Simulation summary

monoclinic HfO2 (P21/c), C on O's site next to interstitial H, on the O site with 4 Hf neighbours at a mean 2.20 Å, net spin 1 μB at charge 0 and 0 μB at charge -1, in a metastable form at charge 0; DFT-r2SCAN (remark: one charge is never the lowest (negative U); such energies were too low in their lab check); vertical emission energy for radiative capture of an electron by the defect in charge state 0 1.66 eV; vertical excitation energy from the defect level to the CBM, initial charge state -1 3.63 eV